First-principles data

an N dangling bond (backed by two Si) with O in place of the N near the interface of Si3N4 on the polar faces of GaN (2.5 Å into the amorphous Si3N4 from interface 2, the N face, (000-1), of GaN against Si3N4) was studied in HSE06 (remark: one site in one model; this method missed its lab check), where its isotropic O-17 hyperfine coupling constant of the atom with the largest spin density, charge state +1 equals -65.5 MHz. interstitial O near the interface of amorphous HfO2 on amorphous Al2O3 (0.1 Å into the amorphous Al2O3 from interface 2, bonded to 1 Al + 2 Hf + 1 O at charge 0, bonded to 1 Al + 2 Hf at charge -2) was studied in HSE06 (remark: one site in one model; this method missed its lab check), where its isotropic O-17 hyperfine coupling constant of the atom with the largest spin density, charge state -1 equals -75.5 MHz. Within HSE06, In on Hf's site near the interface of amorphous HfO2 on amorphous InGa3Zn2O8 (5.7 Å into the amorphous HfO2 from interface 2, at a site bonded to 7 O) (remark: one site in one model; this method missed its lab check) is found to have an isotropic O-17 hyperfine coupling constant of the atom with the largest spin density, charge state 0 of -59.6 MHz.